DFT results

gallium mononitride, Cd(Ga) center, charge state -1, free-carrier scattering neglected, defect concentration 1 × 10²⁰ cm⁻³
functional: PBEsol (partly with r2SCAN force constants) + T-matrix and Boltzmann transport
remark: the same calculation in r2SCAN missed its lab check on dopants that give free carriers; the defect's scattering is probably a little low
⟨τph-def⁻¹⟩ at 1 THz: 0.074 ns⁻¹
⟨τph-def⁻¹⟩ at 1.5 THz: 0.50 ns⁻¹
⟨τph-def⁻¹⟩ at 2 THz: 2.8 ns⁻¹
⟨τph-def⁻¹⟩ at 3 THz: 140 ns⁻¹
⟨τph-def⁻¹⟩ at 4 THz: 51 ns⁻¹
⟨τph-def⁻¹⟩ at 6 THz: 43 ns⁻¹